{"formula": "amorphous SiO2 surface with an OH density of 4.1 nm⁻²", "case": "reaction O-H* + HfCpCl3 → O-HfCl3* + CpH (HfCpCl3 = trichloro(cyclopentadienyl)hafnium) at a full inhibitor layer of (dimethylamino)trimethylsilane (bound by SiMe3(NMe2) + H* → SiC3H9* + C2H7N; 2.8 per nm²), 10 Pa gas pressure, 1.45 nm² cell", "xc": "transition-state theory on ωB97M-V//r²SCAN+rVV10", "remark": "not checked against measurements; a higher saddle may lie on the way; one patch of a glass that a learned potential made; the slab has a lower form; with estimated vibrations", "log10(r_net / s⁻¹) per site at 150 °C, competing reactions neglected": -28.9, "log10(r_net / s⁻¹) per site at 250 °C, competing reactions neglected": -23.9, "log10(r_net / s⁻¹) per site at 350 °C, competing reactions neglected": -20.5}
{"formula": "a-Si3N4 with 4.3 NH2/nm² and 4.3 NH/nm²", "case": "reaction MeSO3H → CH3SO3* + H* (MeSO3H = methanesulfonic acid), 10 Pa gas pressure, 1.16 nm² cell", "xc": "transition-state theory on HSE06-D3(BJ)//r²SCAN+rVV10", "remark": "r2SCAN+rVV10 missed its lab check on sticking probabilities; its edge-sharing tetrahedra may be unusually reactive; no saddle was found; one patch of a glass that a learned potential made; the product can fall back, so it assumes a further step that takes 1 s; the slab has a lower form", "log10(r_net / s⁻¹) per site at 150 °C, competing reactions neglected": 4.4, "log10(r_net / s⁻¹) per site at 250 °C, competing reactions neglected": 4.1, "log10(r_net / s⁻¹) per site at 350 °C, competing reactions neglected": 1.6, "log10(r_net / s⁻¹) per site at 450 °C, competing reactions neglected": -0.5}
{"formula": "clean Ru(0001)", "case": "reaction Hf(OtBu)4 → Hf(OtBu)3* + OtBu* (Hf(OtBu)4 = tetrakis(tert-butoxo)hafnium) at a full inhibitor layer of bis(dimethylamino)dimethylsilane (bound by SiMe2(NMe2)2 → SiC6H17N2* + ½ H2; 1.9 per nm²), less one molecule per cell,, 10 Pa gas pressure, 1.57 nm² cell", "xc": "transition-state theory on r²SCAN+rVV10", "remark": "not checked against measurements; a product has no bond to the surface, and might desorb; the product can fall back, so it assumes a further step that takes 1 s; with estimated vibrations", "log10(r_net / s⁻¹) per site at 150 °C, competing reactions neglected": -24.9, "log10(r_net / s⁻¹) per site at 250 °C, competing reactions neglected": -23.5, "log10(r_net / s⁻¹) per site at 350 °C, competing reactions neglected": -22.5}
{"formula": "amorphous HfO2 surface with an OH density of 6.7 nm⁻²", "case": "reaction [C6H6N]* + HfCp2Cl2 → Cl* + [C6H6N]Hf(C5H5)2Cl (HfCp2Cl2 = dichlorobis(cyclopentadienyl)hafnium) at a full inhibitor layer of aniline (bound by aniline + OH* → C6H6N* + H2O; 4.2 per nm²), less one molecule per cell,, 10 Pa gas pressure, 1.19 nm² cell", "xc": "transition-state theory on ωB97M-V//r²SCAN+rVV10", "remark": "not checked against measurements; from a constrained structure, not a true saddle; one patch of a glass that a learned potential made; with estimated vibrations", "log10(r_net / s⁻¹) per site at 150 °C, competing reactions neglected": -11.7, "log10(r_net / s⁻¹) per site at 250 °C, competing reactions neglected": -9.6, "log10(r_net / s⁻¹) per site at 350 °C, competing reactions neglected": -8.1}